At the r2SCAN level, HgAs2 [Pna2_1] (with the lattice vectors of ZnAs2) shows a calculated E_gap of 0.9 eV.
According to PBEsol, BiPd2Te [P-6m2] ([1-100] axis strained uniaxially by +2.4%) has a calculated E_gap of 0.0 eV.
According to HSE06, ZrPbO3 [Pbam] (+3% equibiaxial strain in (001)) has a calculated E_gap of 3.8 eV.
According to HSE06, K2Au [P6/mmm] (on the lattice of K2Cu) has a calculated E_gap of 0.0 eV.
At the DD-RSH-CAM level, GaSiSbN4 [R3] shows a calculated E_gap of 3.5 eV.
According to rVV10, NbReSTe3 [P3m1] has a calculated E_gap of 0.0 eV.
At the PBEsol+DMFT level, NaSr2Fe2N3 [Cc] shows a calculated E_gap of 0.0 eV.
At the HSE06+D3 level, C3H3BrO2 [Cmc2_1] (1 GPa) shows a calculated E_gap of 4.1 eV.